DFT results

[PBEsol] Sn2GeSe3 (P3m1): elastic constant C11 = 99.70 GPa, elastic constant C12 = 25.19 GPa, elastic constant C13 = 35.34 GPa, elastic constant C33 = 60.98 GPa
[DD-r²SCANH] Al5GaPAs5 (P3m1), under biaxial strain of +2.4% in the (0001) plane: calculated smallest direct gap = 1.995 eV
[rVV10] BiSb3STe5 (Pm), +2.4% axial strain in the [001] direction (remark: doubtful: differences from other cells or methods may come from unequal k-meshes, smearings or other settings; without LO-TO splitting): top optical phonon = 166 cm⁻¹
[PET-OMat-S (machine-learned potential)] Ti4PtLi (P4/mmm): lowest optical phonon at the zone centre (negative if imaginary) = 104.6 cm⁻¹
[MACE-MPA-0+D3(BJ) (machine-learned potential)] In2IClBr4 (P1): shear modulus (Hill average) = 6.33 GPa, Young's modulus (Hill average) = 15.77 GPa, highest zone-centre vibration of the computed cell = 238.4 cm⁻¹, energy of mixing from InClBr2 and InIBr2 in the Cm structure = 1.413 meV/atom, Poisson's ratio (Hill average) = 0.246
[HSE06] MgCrO4 (magnesium chromate(VI)) (I4_1/amd): calculated band gap = 3.20 eV
[r²SCAN] Si3Ge7 (R3m): lattice constant a = 3.959 Å, lattice constant c = 48.47 Å, density = 4.487 g/cm³, mean distance to the nearest neighbour = 2.415 Å, shortest distance from Ge to its first shell of neighbours = 2.398 Å, longest distance from Ge to its first shell of neighbours = 2.451 Å
[HSE03] BeGePAs (I2_12_12_1): calculated band gap = 1.22 eV
[r²SCAN] Ti6CN5 (P-3m1): energy of formation = -1.81 eV per atom
[MACE-MPA-0 (machine-learned potential)] Ga6N2P3As (P3m1): lowest optical phonon at the zone centre (negative if imaginary) = 40.42 cm⁻¹
[HSE06] AlGaInYSb4 (Pm): calculated smallest direct gap = 0.924 eV, hole mass (harmonic mean over directions) = 0.715 m_e
[r²SCAN] AlAuS2 (R-3m) (remark: without LO-TO splitting): top optical phonon = 470 cm⁻¹
[HSE06+D3] LaFCl2 (P63/mmc): calculated smallest direct gap = 6.033 eV
[MACE-MPA-0 (machine-learned potential)] Pt5Ta (C2/m), ε_biax = +3% in the (001) plane, all other strains zero: energy relative to the unstrained cell = 47.51 meV/atom, mean in-plane stress, positive in tension = 14.73 GPa
[PBEsol] half-Heusler AlLiGe, at the lattice parameters of LiAlSi: density of states within about 0.2 eV of the Fermi level = 0.034 states/eV per atom
[PBEsol] LaY4 (I4/m): volume = 31.7 Å³ per atom